DFT results

PET-OMat-S (machine-learned potential) run on Hf3ZrW4Ag4 in I4mm finished: formation energy = 0.0 eV/atom
HSE06 run on LiFeSi2O6 pyroxene in C2/c (remark: not the ground state) finished: formation energy = -2.5 eV/atom
HSE06 run on Sc4FeGa in C2/c (remark: doubtful: it includes the strain energy of another functional's geometry) finished: formation energy = -0.1 eV/atom
LDA run on Ta3CSe3 in R-3 (remark: doubtful: it includes the strain energy of another functional's geometry) finished: formation energy = -0.7 eV/atom
PET-OMat-S (machine-learned potential) run on AlGaS2Se in Cc finished: formation energy = -0.8 eV/atom
r²SCAN+SOC run on Ta2PdAl3 in P63/mmc (remark: doubtful: it includes the strain energy of another functional's geometry) finished: formation energy = -0.6 eV/atom
HSE06 run on Y5ZrSb6 in C2/m (remark: doubtful: it includes the strain energy of another functional's geometry) finished: formation energy = -1.3 eV/atom
LDA run on MgInSiN3 in Cc finished: formation energy = -1.2 eV/atom
MS-PBEl run on Zr2Ag2InSn3 in Fmmm (remark: doubtful: it includes the strain energy of another functional's geometry) finished: formation energy = -0.3 eV/atom
PET-OMAD-S (machine-learned potential) run on Cs2PdTe2 in Immm finished: formation energy = -0.8 eV/atom
LDA run on BaIrGeO6 in P312 (remark: not the ground state; doubtful: it includes the strain energy of another functional's geometry) finished: formation energy = -1.9 eV/atom
vdW-DF-C09 run on CsRb3OBr2 in Immm (remark: doubtful: it includes the strain energy of another functional's geometry) finished: formation energy = -1.8 eV/atom
PBEsol run on KLaHf2O6 in C2/m finished: formation energy = -3.2 eV/atom
SCAN+rVV10 run on Ba2MgAu in R3m (remark: doubtful: it includes the strain energy of another functional's geometry) finished: formation energy = -0.5 eV/atom
PBEsol run on BaCu2InSe3S in Cm finished: formation energy = -0.7 eV/atom
PBEsol run on La2YIn3Se6 in C2/m finished: formation energy = -1.3 eV/atom
AM05 run on Cs3GaP2 in P21/c (remark: doubtful: it includes the strain energy of another functional's geometry) finished: formation energy = -0.4 eV/atom
r²SCAN+rVV10 run on InSbGeTe4 in R3m, 2D sheet, 1-layer finished: formation energy = -0.1 eV/atom
PBEsol run on K2MnI5 in I4mm finished: formation energy = -1.1 eV/atom
LDA run on YGaGe in P3m1 (remark: doubtful: it includes the strain energy of another functional's geometry) finished: formation energy = -0.7 eV/atom
r2SCAN run on Sc6Sn2Si in P-62m finished: formation energy = -0.7 eV/atom
LAK run on HgIn2PbI2Cl2 in Cm (remark: doubtful: it includes the strain energy of another functional's geometry) finished: formation energy = -0.9 eV/atom
r²SCAN+D3(BJ) run on Zr2VSe6 in R-3, 2D sheet, 1-layer finished: formation energy = -1.2 eV/atom
rev-vdW-DF2 run on Pt3SSe2Te3 in Cm, 2D sheet, 1-layer (remark: doubtful: it includes the strain energy of another functional's geometry) finished: formation energy = -0.2 eV/atom